According to HSE06 on r2SCAN geometries, an H atom (neighbours In at 1.81 Å (which has 4 O), Zn at 1.92 Å (4 O); nearest O at 2.49 and 2.74 Å; H at 2.24 Å) at an O vacancy holding two H (charge 0; as two H on metals; the missing O was bonded to 2 In, 1 Ga and 1 Zn; nearest metals Zn at 1.9 Å, Ga at 2.1 Å, In at 2.5 Å, In at 3.1 Å and In at 3.6 Å) in amorphous In-Ga-Zn oxide (In:Ga:Zn = 3:2:1) (remark: such values missed their lab check, which had only other elements; a learned potential made the glass) has a quadrupole coupling C_Q of ²H of 0.066 MHz and a field-gradient asymmetry η of 0.05.
At the HSE06 level, an O vacancy near the interface of monoclinic HfO2(001) on amorphous SiO2 (4.6 Å into the amorphous SiO2 from interface 2, at a site bonded to 2 Si) (remark: one site in one model; a metastable level; this method missed its lab check; includes rebonding) shows a vertical level above valence band of monoclinic HfO2 (charge +1 to 0) of 3.24 eV, a relaxation energy after the vertical transition (charge +1 to 0) of 2.14 eV and a mass-weighted displacement ΔQ between the charge states (+1/0) of 3.3 amu^½ Å.
According to r2SCAN+rVV10, wz-ZnO with La and compensating vacancies on 12.5% and 6.25% of the cation lattice sites, respectively (relaxed lattice parameters and positions (zero stress), one Zn₃₉La₆O₄₈ SQS, no configurational averaging) (remark: this method missed its lab check; the cell is held, and may deform if free) has an optical permittivity perpendicular to c of 4.21 and an optical permittivity along c of 4.28.
According to ωB97M-V//ωB97X-D3(BJ), the gas-phase Cl-loss channel [CoCl(CO)₂]⁺ → [Co(CO)₂]⁺ + Cl (remark: not checked against measurements) has a dissociation energy at 0 K of 2.16 eV.
At the r2SCAN level, Cu on the Ti site in TiC (space group Fm3̄m, #225) (rich limits from the elemental reference phases or the onset of spontaneous vacancy formation, neglecting secondary compound phases) (remark: not checked against measurements) shows a solution energy (Ti-rich, Cu from bulk Cu) of 5.31 eV and a solution energy (C-rich, Cu from bulk Cu) of 4.51 eV.
At the B3LYP-D4/C-PCM level, peracetic acid oxidation of the Ge–Ge bond of the Ge model cluster Ge(GeH₃)(OH)₂–GeH₃ in water (multistep oxidation in 1 M etchant with 3 extra explicit solvent waters) (remark: this method missed its lab check; ωB97M-V's barriers for Ge and SiGe are far above those from measured etch rates) shows a Gibbs energy rise at 25 °C (between the two points that set ωB97M-V's barrier) of 89.1 kJ/mol.
At the scalar-relativistic CCSD(T) level, an isolated Sb⁰–Au⁰ atom pair (lowest state found, impact parameter b = 0, vs. Ecm) (remark: not checked against measurements) shows a distance of closest approach (at 1 eV) of 2.002 Å, a distance of closest approach (at 3 eV) of 1.914 Å, a distance of closest approach (at 10 eV) of 1.747 Å, a distance of closest approach (at 30 eV) of 1.537 Å, a distance of closest approach (at 100 eV) of 1.277 Å and a distance of closest approach (at 300 eV) of 1.025 Å.
At the r2SCAN+rVV10 level, HfCl4 adsorbed on a full inhibitor layer of bis(dimethylamino)dimethylsilane (bound by SiMe2(NMe2)2 → SiC6H17N2* + ½ H2; 0.7 per nm²) on bare Co(0001) surface (cell footprint 1.47 nm²) (remark: not checked against measurements) shows a molecular adsorption energy (negative if bound) of -2.40 eV.
According to r2SCAN+rVV10, a neutral Ga atom on Al's site in clean AlN(11-20) (1.07 nm² cell) (remark: its k-points omit Γ, so the gap may be too wide) has a highest occupied level of the slab (with Ga in the third atomic layer, relative to vacuum) of -6.13 eV, a lowest unoccupied level of the slab (with Ga in the third atomic layer, relative to vacuum) of -2.07 eV, a highest occupied level of the slab (with Ga in the fourth atomic layer, relative to vacuum) of -6.10 eV and a lowest unoccupied level of the slab (with Ga in the fourth atomic layer, relative to vacuum) of -2.07 eV.
At the ωB97X-D3(BJ) level, gaseous MgMe⁻ (singlet, anion of: methylmagnesium) shows a Mg-C distance of 2.184 Å.
At the r2SCAN + T-matrix and Boltzmann transport level, Zr on the Zn site in ZnInGaO₄ (space group R3m, #160) (orientationally averaged, ordered configuration, 1×10²⁰ cm⁻³ defects in the +2 charge state, without scattering by free carriers) (remark: this method missed its lab check on dopants that give free carriers; the defect's scattering is probably a little low; the real, disordered material conducts heat much less well) shows a lattice thermal conductivity at 300 K (with only the defect's force-constant change) of 22.2 W/(m K).
At the PBEsol + SOC + Landauer transport level, the asymmetric 48.9° grain boundary (1 -4 0)/(-10 -2 7) (Σ51) in bcc Ta (remark: the same calculation in r2SCAN missed its lab check; a lower structure may exist; may depend on the cell's size; a form of nearly equal energy has another resistance) shows a specific resistance of 1.06 fΩ m², a mean electron reflection probability (incident from the (1 -4 0) grain) of 65.8 %, a mean electron reflection probability (incident from the (-10 -2 7) grain) of 65.0 % and a Landauer conductance per area of 0.6153 ×10¹⁵ S/m².